Simulation summary

formula; method; remark; result
Mg diffusion along the Σ17 (410)[001] symmetric tilt grain boundary in fcc Cu; r²SCAN; "this method missed its lab check; may depend on the cell's width"; "barrier to magnesium migration by an interstitial or interstitialcy mechanism along [001] 1.10 eV; barrier to magnesium migration by an interstitial or interstitialcy mechanism along [14̄0] 2.09 eV"
Mg grain-boundary diffusion in fcc Rh along the Σ5 (310)[001] symmetric tilt boundary; GGA-PBEsol; "the same calculation in r2SCAN missed its lab check; may depend on the cell's width"; barrier to magnesium migration by an interstitial or interstitialcy mechanism along [001] 0.97 eV